compound; symmetry; system; functional; average volume per atom [Å³ per atom]
Mo₂VSe₆; C2/m; -; rev-vdW-DF2; 21
Pd2AsTe3; P-3m1; -; MACE-MPA-0 (machine-learned potential); 24
CoPdNi₂Si₄; Pm; (001) biaxial strain, ε = -3%; r²SCAN; 12
Hf₃V₄N₇; C2/m; -; MACE-MPA-0 (machine-learned potential); 10